Simulation summary

Calculations on PbAl2HfO6 (space group P-3m1) with DFT-PBE yield a mean electron effective mass of 1.06 electron masses.

Calculations on AlB<sub>3</sub>N<sub>4</sub> (space group Imm2, no. 44) (at a pressure of 0.5 GPa) with PBE+D3(BJ) yield a mean electron effective mass of 0.79 electron masses.

With DFT-PBEsol, we obtain for BaCaTi<sub>2</sub>O<sub>6</sub> (space group P4/mmm, no. 123) a mean electron effective mass of 0.56 electron masses.

Calculations on B5P3N2 (space group R3m) with DFT (LDA) yield a mean electron effective mass of 0.41 electron masses.

Calculations on ordered GaP<sub>0.75</sub>As<sub>0.25</sub> (space group Cm, no. 8) (-1.5% strain applied along the [010] axis) with revPBE+D3(BJ) (remark: doubtful) yield a mean electron effective mass of 0.10 electron masses.

Calculations on Ta<sub>2</sub>O<sub>5</sub> (tantala) (space group Cm, no. 8) (+1.5% [100]/[010] shear strain) with DFT-PBEsol yield a mean electron effective mass of 2.38 electron masses.

With WC, we obtain for AlYO<sub>3</sub> (space group P3m1, no. 156) a mean electron effective mass of 0.38 electron masses.

With DFT-PBEsol, we obtain for Al<sub>2</sub>Ga<sub>2</sub>SiO<sub>8</sub> (space group C2/m, no. 12) a mean electron effective mass of 0.37 electron masses.

Calculations on Al3As2Sb (space group Cm) (+3% biaxial strain in the (001) plane) with DFT-PBEsol yield a mean electron effective mass of 0.38 electron masses.

Calculations on ordered Zr<sub>0.5</sub>Ti<sub>0.5</sub>O<sub>2</sub> (space group Pmn2<sub>1</sub>, no. 31) with DFT-PBE (remark: doubtful) yield a mean electron effective mass of 1.80 electron masses.

With TPSS, we obtain for ordered AlAs<sub>0.875</sub>Sb<sub>0.125</sub> (space group Pm, no. 6) (-2.4% strain applied along the [010] axis) a mean electron effective mass of 0.31 electron masses.

Calculations on MgHgIn<sub>4</sub>S<sub>8</sub> (space group F-43m, no. 216) (+1.5% (110) biaxial strain) with DFT-PBEsol yield a mean electron effective mass of 0.09 electron masses.

Calculations on B1 barium selenide (at a pressure of 0.5 GPa) with DFT-PBE yield a mean electron effective mass of 0.40 electron masses.

With DFT-PBE, we obtain for Rb<sub>4</sub>ZrSe<sub>4</sub> (space group P-43m, no. 215) (remark: doubtful) a mean electron effective mass of 0.46 electron masses.

With SCAN, we obtain for Sr<sub>2</sub>HfTiO<sub>6</sub> (space group P4/mmm, no. 123) (remark: doubtful) a mean electron effective mass of 0.71 electron masses.

Calculations on LiBPbO<sub>4</sub> (space group I-4, no. 82) with DFT-PBEsol yield a mean electron effective mass of 0.59 electron masses.